We ran r²SCAN+rVV10 on the reaction O-H* + AlMe2Cl → O-AlMe2* + HCl (first ligand exchange) on OH-terminated α-cristobalite SiO2(101) with 4.9 OH nm⁻² as single silanols (simulation box cross-sectional area: 1.63 nm2) and found that its vacuum-referenced highest occupied level of the unreacted slab is -8.31 eV, its lowest unoccupied orbital energy of the unreacted slab on the vacuum scale is -1.59 eV, its slab HOMO energy vs. vacuum after reaction (any gas-phase product removed) is -6.47 eV and its energy of the slab's lowest unoccupied state relative to the vacuum level after reaction and removal of any gas-phase product is -1.64 eV.